Simulation summary

Within PBE0, InGaAlP3 (P3m1) is found to have a calculated largest energy gap near the Fermi level of 2.575 eV and a calculated energy separation between the highest filled and lowest empty states of 2.575 eV.
Within SevenNet-l3i5 (machine-learned potential), Fe2CoCu (Pmmm) is found to have a volume per atom of 11.9 A^3/atom.
Within DFT-PBE, the (110) surface of L10-ordered MnGa (15.3 Å film) is found to have an E_vac − E_F of 4.54 eV.
Within DFT-PBEsol, the (001) surface of lutetium niobate (LuNbO4) (P21) (16.0 Å film) (remark: doubtful: it includes the strain energy of another functional's geometry) is found to have a surface energy γ of 1.95 J/m2.
cubic STO was studied in DFT (LDA), where its length of lattice vector a equals 3.862 Å. In experiments on SrTiO3 (Pm-3m), a = 3.9 Å (cubic perovskite, ceramic, 298 K, powder XRD).
Ir substituting for Ni in Ni (Fm-3m) (1 in 27) was studied in DFT (LDA), where its substitutional energy equals 0.21 eV.
Ca2Ir3O8 (R-3m) was studied in SevenNet-0 (machine-learned potential), where its formation energy equals -1.49 eV atom⁻¹.
Within DFT-PBEsol, Mo substituting for Ta in TaNbP2 (Pmm2) (1 in 8) is found to have a length of lattice vector a of 3.284 Å, a lattice constant b of 3.308 Å, a c lattice constant of 5.684 Å, a ⟨d⟩ from the doped site to its 6 NNs of 2.490 Å and a lattice volume change on a per-atom basis of -0.557 %.
Sc_Hf in MgCu2-type HfMo2 (25% Sc) was studied in DFT-PBEsol, where its density of electronic states g(E) within roughly 0.4 eV on either side of the Fermi level equals 0.672 states/eV per atom.
Within PBE0@PBE, the (100) surface of YTeF (P4/nmm) (12.2 Å film) is found to have a calculated E_gap of 2.38 eV.
Within DFT-PBEsol, CoNiAl2 (P4/mmm) is found to have a density of electronic states g(E) within roughly 0.4 eV on either side of the Fermi level of 0.512 states/eV per atom, a spin polarization ratio near the Fermi energy of 10.04 % and a maximum site-projected spin moment of 0.483 μ_B.
Cu_Zn (4-fold site) in EuZn2Ge2 (P4/nmm) (12.5% Cu) was studied in DFT-PBE, where its length of lattice vector a equals 4.325 Å, its c lattice constant equals 10.57 Å, its ⟨d⟩ from the doped site to its 4 NNs equals 2.543 Å and its lattice volume change on a per-atom basis equals -1.323 %.
The (010) surface of monoclinic zirconium dioxide (P21/c) (5.2 Å film) was studied in DFT (LDA) (remark: doubtful: the cell's symmetry or starting geometry may have kept it from a lower structure), where its surface energy γ equals 2.76 J/m2. In experiments on ZrO2 (monoclinic, P21/c), the mean surface energy is 2.9 J/m² (surface enthalpy, hydrated surface, averaged over facets, calorimetry on nanoparticles).
The (11-20) surface of CoPtNi (P3m1) (4.0 Å film) was studied in EAM (force field), where its surface energy γ equals 2.56 J/m2.
Within MACE-MPA-0 (machine-learned potential), SrSn2Pb (P4/mmm) is found to have a formation energy of -0.37 eV atom⁻¹.
Sb_Sn (next to 4 Ge) in Sn3CGe2 (P3m1) (1 in 12) was studied in DFT-PBE, where its density of electronic states g(E) within roughly 0.4 eV on either side of the Fermi level equals 0.198 states/eV per atom.
Within DFT-PBE, CoNiGe2 (Pmc21) is found to have a density of electronic states g(E) within roughly 0.2 eV on either side of the Fermi level of 0.363 states/eV per atom.
LiNO2 (Imm2) was studied in DFT-PBE, where its formation energy equals -0.91 eV atom⁻¹. Experimentally, LiNO2 (phase not stated) has a formation enthalpy of -372.4 kJ/mol (298 K).
A free-standing 2D crystal of SnSSe (C2/m) (1 layer) was studied in DFT (LDA), where its ionization potential equals 6.30 eV.
The (100) surface of Pb3S2Se (Imm2) (8.6 Å film) was studied in DFT-PBE, where its calculated smallest valence-to-conduction band gap at the same k-point equals 1.271 eV.
ZrSiN2F2 (Fdd2) was studied in DFT-PBEsol, where its length of lattice vector a equals 6.059 Å, its lattice constant b equals 9.808 Å, its c lattice constant equals 9.582 Å, its mass per unit volume equals 4.324 g/cm3, its nearest-neighbor distance averaged over all atoms equals 1.756 Å and its minimum nearest-neighbour distance equals 1.662 Å.
Within DFT (LDA), As_Te (next to 3 W) in ordered W0.5Mo0.5Te2 (P-6m2) (1 in 16) (remark: doubtful: it includes the strain energy of another functional's geometry) is found to have a substitutional energy of 0.60 eV.
A free-standing 2D crystal of CdI2-type magnesium chloride (3 layers) was studied in DFT (LDA), where its calculated E_gap equals 5.16 eV. In experiments on bulk MgCl2 (R-3m), the band gap is 9.2 eV.
The (110) surface of Fe3MnPtNi (P4mm) (3.6 Å film) was studied in DFT-PBEsol, where its E_vac − E_F equals 4.70 eV.